DFT results

We ran HSE06 ΔSCF on r²SCAN geometries on a native silicon interstitial in silicon (charge +2, atom: Si with 10 Si at 2.46 to 2.78 Å, part of the defect) (remark: such values missed their lab check; one k-point can split like atoms by about 0.3 eV; the frozen core may make Si's shifts 10 to 20% too large) and found that its binding-energy shift of the Si 2p photoemission peak from its position in the defect-free material is 2.17 eV.

We ran r²SCAN ΔSCF on HSE06 geometries on a Si atom (bonded to 1 H at 1.49 Å and 3 Si at 2.35 to 2.36 Å; 1.6 Å into the Si from the interface) in a stack of SiO2 film on the Si(111) substrate in model 2 (remark: atoms' shifts narrowly missed their lab check; one small model of the interface; the frozen core made Si's shifts 12% too large in test molecules) and found that its silicon 2p binding energy minus its average over the interior of the Si layer is 0.13 eV.

We ran r²SCAN ΔSCF on HSE06 geometries on a Si atom (bonded to 1 H at 1.79 Å and 3 C at 1.84 to 1.85 Å; bonded to the added H; 5.9 Å into the 4H-SiC from the interface at the Si face (0001) of 4H-SiC) at interstitial H (charge +1; 4.5 Å into the 4H-SiC from the interface at the Si face (0001) of 4H-SiC) in a stack of nitrided SiO2 on the (0001) and (000-1) faces of 4H-SiC (remark: atoms' shifts narrowly missed their lab check; one small model of the interface; the frozen core made Si's shifts 12% too large in test molecules) and found that its Si 2p chemical shift relative to the same atom in the absence of the defect is 1.16 eV.

We ran HSE06 ΔSCF on r²SCAN geometries on P on Ge's site next to Si on Ge's site in diamond-cubic Ge (Fd-3m) (at the measured lattice, charge +1, atom: Si with 1 P at 2.35 Å and 3 Ge at 2.42 Å, part of the defect) (remark: such values missed their lab check; one k-point can split like atoms by about 0.3 eV; the frozen core may make Si's shifts 10 to 20% too large) and found that its ΔEB(Si 2p) relative to Si_Ge (q = 0) is 0.69 eV.